Calculations on the Zr-Co-In compound Zr6CoIn2 (space group P-62m, hexagonal) with DFT (r2SCAN) yield a theoretical density of 7.15 g cm⁻³, an energy above the convex hull of competing phases of 23 meV atom⁻¹, an energy of cohesion of 5.15 eV per atom and a N(EF) of 0.84 per eV per atom.
Calculations on the indium gallium aluminum antimonide InGaAlSb3 (space group Imm2, orthorhombic) with r2SCAN+rVV10 yield a theoretical density of 5.21 g cm⁻³, an energy above the convex hull of competing phases of 13 meV atom⁻¹ and an energy of cohesion of 3.17 eV per atom.
With DFT (r2SCAN), we obtain for the Hf-Ru-Os compound Hf2RuOs (space group Fm-3m, cubic) a theoretical density of 15.86 g cm⁻³, an energy above the convex hull of competing phases of -4 meV atom⁻¹, an energy of cohesion of 7.61 eV per atom and a N(EF) of 0.14 per eV per atom.
With r2SCAN+rVV10, we obtain for DyZn5 (space group P6/mmm) a theoretical density of 8.35 g cm⁻³, an energy above the convex hull of competing phases of -4 meV atom⁻¹ and a N(EF) of 0.29 per eV per atom.
Calculations on Ag5Hg4P8Cl5 (space group C2/m) with r2SCAN+rVV10 yield a theoretical density of 6.11 g cm⁻³, an energy above the convex hull of competing phases of -19 meV atom⁻¹ and an energy of cohesion of 2.83 eV per atom.
Calculations on Cd1 Cu2 Ge1 S3 Se1 (space group Cm, monoclinic) with DFT (r2SCAN) yield a theoretical density of 4.93 g cm⁻³, an energy above the convex hull of competing phases of 14 meV atom⁻¹ and an energy of cohesion of 3.50 eV per atom.
Calculations on Ag2 Hg1 S3 Se1 Si1 (space group Pc, monoclinic) with DFT (r2SCAN) yield a theoretical density of 5.55 g cm⁻³, an energy above the convex hull of competing phases of 23 meV atom⁻¹ and an energy of cohesion of 3.18 eV per atom.
With r2SCAN+rVV10, we obtain for ScFeSi (space group Pnma) a theoretical density of 4.65 g cm⁻³, an energy above the convex hull of competing phases of -1 meV atom⁻¹, an energy of cohesion of 5.27 eV per atom and a N(EF) of 0.61 per eV per atom.
With DFT (r2SCAN), we obtain for the Mg-Mo-Pt-Sn compound Mg32MoPt16Sn15 (space group P1, triclinic) a theoretical density of 7.75 g cm⁻³, an energy above the convex hull of competing phases of 41 meV atom⁻¹, an energy of cohesion of 3.70 eV per atom and a N(EF) of 0.27 per eV per atom.
Calculations on half-Heusler GdPdBi with DFT (r2SCAN) yield a theoretical density of 10.31 g cm⁻³, an energy above the convex hull of competing phases of -138 meV atom⁻¹ and an energy of cohesion of 4.49 eV per atom.
Calculations on the Fe-Co compound FeCo3 (space group Pm-3m, cubic) with DFT (r2SCAN) yield a theoretical density of 8.73 g cm⁻³, an energy above the convex hull of competing phases of 97 meV atom⁻¹, an energy of cohesion of 4.72 eV per atom and a N(EF) of 0.54 per eV per atom.
Calculations on Co1 H1 Si1 Zr1 (space group P4/nmm, tetragonal) with DFT (r2SCAN) yield a theoretical density of 6.49 g cm⁻³, an energy above the convex hull of competing phases of -9 meV atom⁻¹, an energy of cohesion of 5.07 eV per atom and a N(EF) of 0.34 per eV per atom.
With r2SCAN+rVV10, we obtain for Cd32SnTe31 (space group P-43m) a theoretical density of 5.74 g cm⁻³ and an energy of cohesion of 2.38 eV per atom.
With r2SCAN+U, we obtain for Rb16Fe15PtF48 (space group Fmmm) a theoretical density of 4.68 g cm⁻³ and an energy above the convex hull of competing phases of 45 meV atom⁻¹.
Calculations on zircon-type HoAsO4 with DFT (r2SCAN) yield a theoretical density of 6.53 g cm⁻³ and an energy above the convex hull of competing phases of -302 meV atom⁻¹.
With hybrid DFT (HSE06), we obtain for ordered BeSn0.875Ge0.125As2 (space group I-4, tetragonal) a theoretical density of 5.17 g cm⁻³ and an energy above the convex hull of competing phases of 5 meV atom⁻¹.